With r2SCAN meta-GGA, we obtain for Cu₂AlBSe₄ (I4̄) (remark: without LO-TO splitting) a top zone-centre optical mode of 539 cm-1. Calculations on CdAl₂ (Fm3̄m) with DFT-LDA yield a density of states N(E) averaged over approximately EF ± 0.2 eV of 0.316 states/eV per atom and an average vF of 10.74 10⁵ m/s. Calculations on Sc₅AlN₆ (P2/m) with r2SCAN meta-GGA yield a wavenumber of the lowest-lying optical phonon at the Brillouin zone centre (negative if imaginary) of 171.4 cm-1. Calculations on Hf₄C (Pm3̄m) with r2SCAN meta-GGA yield an E_form of -0.31 eV/atom. Calculations on Ba₂SrSi₆ (R3̄) with r2SCAN meta-GGA yield a D_calc of 3.935 g/cm³, a mean NN distance of 2.709 Å, a lattice parameter a of 6.978 Å, a unit-cell edge length c of 15.94 Å, a mean bond length at the Ba site for 6-fold coordination of 3.278 Å and a mean bond length at the Sr site for 6-fold coordination of 3.239 Å. Calculations on Zr₂GaAl₃ (R3̄m) with HSE06 hybrid DFT (remark: without LO-TO splitting) yield a top zone-centre optical mode of 465 cm-1. With DFT (PBEsol), we obtain for FrCs₃Br₄ (Cmmm) (remark: without LO-TO splitting) a top zone-centre optical mode of 84 cm-1. With MACE-MPA-0 (machine-learned potential), we obtain for Ag₂VPO₆ (C2/m) (+1% (010) biaxial strain) a ΔE vs. the undeformed cell of 0.758 meV per atom and a ⟨σ∥⟩ (tension positive) of 0.902 GPa. Calculations on Ni₂BiPO₇ (Cm) (using the Ni₂VPO₇ cell parameters) with DFT (PBEsol) (remark: without LO-TO splitting) yield a top zone-centre optical mode of 1157 cm-1. With TPSS, we obtain for NaRbTa₂S₄ (P3̄m1) a hole effective mass (harmonic mean over directions) of 0.497 m_0. With r2SCAN meta-GGA, we obtain for GeSi6C (R3m) (at 10 GPa) a V/N of 16.7 Å³ per atom. With PET-OMat-S (machine-learned potential), we obtain for LiBTiO₄ (I4̄) an incompressibility of 64 GPa.